Relaxed structures from a DFT study of the etch step (*N)2(*NH)Si(NH2) + HCl(g) → (*N)(*NH)SiCl(NH2) + *NH (HCl breaking the Si-N back bond (to *N)) on amorphous Si3N4 with 4.3 NH2 and 4.3 NH per nm²

They can include metastable forms, forms that only their symmetry keeps from distorting, and reference structures, such as a clean host or a free molecule. Many lattices were held, and may come from another functional. Learned potentials proposed many of the starting structures, and made any amorphous part.

A slab (1 Cl, 29 H, 46 N and 31 Si atoms), relaxed in r2SCAN+rVV10 with the first 39 atoms held:
107
Lattice="10.7284 0 0 0.5929 10.8538 0 0 0 22.5" pbc="T T F"
H 2.188 4.547 6
H 5.754 2.33 6.18
H 10.494 4.261 6.169
H 3.997 7.335 6.398
H 6.981 8.052 6.418
H 3.483 2.948 6.589
H 6.258 10.457 6.727
H 5.228 4.859 6.786
Si 1.007 4.577 6.898
H 1.956 8.568 7.009
H 10.335 1.802 7.179
N 3.734 6.919 7.282
Si 5.192 1.868 7.478
N 3.711 2.662 7.536
N 8.811 6.255 7.483
H 2.967 10.382 7.474
N 5.474 0.144 7.553
H 8.732 0.884 7.606
H 11.187 8.916 7.608
N 0.959 6.191 7.706
Si 7.428 7.49 7.714
N 8.138 0.096 7.828
Si 4.791 5.75 7.882
Si 2.231 7.385 7.867
N 10.335 8.554 8.019
N 1.193 3.546 8.275
Si 10.277 6.88 8.401
N 3.258 10.443 8.433
Si 10.619 2.415 8.501
N 6.178 6.616 8.522
Si 6.697 0.455 8.707
N 6.376 2.136 8.839
Si 2.889 3.427 8.774
Si 9.291 9.658 8.783
Si 8.696 4.95 8.914
N 7.897 8.588 8.904
N 9.094 3.269 8.985
N 3.942 4.813 9.137
N 2.371 7.853 9.543
Si 2.234 0.79 9.616
N 0.518 1.13 9.559
Si 3.467 9.257 9.634
Si 7.535 3.03 9.793
N 9.795 5.955 9.781
N 7.257 4.733 9.87
N 3.069 2.243 10.01
N 4.958 8.632 10.047
Si 6.627 8.905 10.039
Si 6.42 6.192 10.212
N 7.043 10.537 10.343
N 9.597 10.575 10.326
Si 3.946 5.042 10.839
N 3.342 10.539 10.817
Si 10.506 0.261 10.91
Si 1.952 7.039 11.094
N 7.028 7.577 11.081
N 2.326 5.322 11.293
N 5.015 6.247 11.251
N 8.091 2.561 11.36
Si 10.027 5.743 11.441
Si 8.34 10.411 11.507
N 4.65 3.712 11.595
Si 4.668 7.895 11.636
N 0.904 9.647 11.599
Si 3.632 2.399 11.656
N 11.089 7.046 11.723
N 10.585 4.151 11.823
H 7.342 2.654 12.041
N 2.988 7.954 12.164
N 10.539 1.342 12.285
Si 9.579 2.792 12.26
N 8.89 8.901 12.325
Si 4.201 10.588 12.305
N 4.533 1.144 12.408
H 5.236 3.885 12.406
Si 1.483 4.254 12.415
Si 10.549 8.556 12.374
N 8.727 6.047 12.522
Si 7.873 7.525 12.55
N 2.214 2.686 12.619
N 5.201 9.213 12.649
Si 2.026 9.285 12.869
N 7.275 0.394 12.95
H 8.483 5.309 13.172
Si 1.274 1.362 13.308
N 2.823 10.72 13.376
Si 5.856 1.189 13.482
H 5.215 9.01 13.643
H 8.378 10.849 13.734
N 6.173 2.802 13.944
N 9.091 3.135 13.907
N 0.725 8.74 13.862
N 1.388 4.881 14.035
N 7.006 7.501 14.04
H 1.074 5.846 14.083
H 7.142 3.066 14.15
H 9.73 3.805 14.329
H 9.133 2.307 14.496
H 6.908 8.378 14.536
H 5.524 3.242 14.584
H 2.247 4.803 14.569
H 0.776 8.078 14.622
H 7.293 6.786 14.695
N 0.852 1.669 14.942
H 0.833 2.637 15.24
Cl 5.314 0.167 15.25
H 1.363 1.106 15.608
